Compound  Symmetry  System  Functional  Remark  Result
diamond cubic Si  Fd-3m, No. 227  nitrogen–antimony defect pair (N_i–Sb_Si), charge 0, Cs symmetry, local vibrational mode: the 3rd highest of 3, mostly of atoms other than the defect's N  RPBE at r2SCAN's lattice  -  harmonic wavenumber for a supercell of 64 lattice sites with single-k-point sampling 562 cm⁻¹
amorphous SiO2 with 4.1 OH per nm²  -  band of the skeletal bend at Hf bonded to three N and O (mixed with the skeletal bend at N bonded to two C and Hf; torsion of CH3 bonded to N; one mode per cell) at the reacting site after the step O-H* + Hf(NEtMe)4 → O-Hf(NEtMe)3* + HNEtMe, 1.5 nm² cell  r2SCAN+rVV10  such values missed their lab check in r2SCAN+rVV10; one small patch, and a learned potential made the glass; the product may have lower forms; less sure, as it couples to atoms that were held  vibrational frequency in the harmonic approximation 317 cm⁻¹; ν̃_harm with H replaced by ²H 273 cm⁻¹